GeSiP2 (space group P3m1) by DFT (LDA) (remark: doubtful) => CBM effective mass 0.34 mₑ
scheelite SrWO₄, +3.6% axial strain in the [001] direction by mBJ (remark: doubtful) => CBM effective mass 4.31 mₑ
As1 B3 P1 Sb1 (space group #156) by PBE+D3 => CBM effective mass 0.32 mₑ
Mg2CdWO6 (space group Imm2) by LAK => CBM effective mass 0.51 mₑ